Calculated properties

PBEsol run on Sc3Cu (Cmcm) finished: density of states N(E) averaged over approximately EF ± 0.2 eV = 1.434 states/eV per atom
WC run on BiNb₅ (No. 65) finished: density of states N(E) averaged over approximately EF ± 0.2 eV = 0.868 states/eV per atom
MVS run on Ni₂PdSn₂ (No. 156), (0001) plane strained biaxially by +1.5% finished: density of states N(E) averaged over approximately EF ± 0.2 eV = 0.446 states/eV per atom
HSE06 run on Ta2Ru4CoNi (P4/mmm) finished: density of states N(E) averaged over approximately EF ± 0.2 eV = 0.602 states/eV per atom
r²SCAN+SOC run on Pd₅Ti₃ (No. 123), pressurized to 20 GPa finished: density of states N(E) averaged over approximately EF ± 0.2 eV = 0.578 states/eV per atom
mBEEF run on Cr3RuAl4 (P4/mmm) finished: density of states N(E) averaged over approximately EF ± 0.2 eV = 0.330 states/eV per atom, spin polarization P close to the Fermi level = -53.61 %, largest local magnetic moment (spin contribution) = 3.121 μ_B
PBEsol run on Fe₄V₃ (No. 139), (001) plane strained biaxially by -1% (remark: doubtful) finished: density of states N(E) averaged over approximately EF ± 0.2 eV = 0.615 states/eV per atom, spin polarization P close to the Fermi level = 7.12 %, largest local magnetic moment (spin contribution) = 1.998 μ_B, strain energy = 2.632 meV atom⁻¹, average of the two in-plane principal stresses (tension taken as positive) = -3.714 GPa
HSE06 run on FeSi₂Ti₂ (No. 71) finished: density of states N(E) averaged over approximately EF ± 0.2 eV = 0.500 states/eV per atom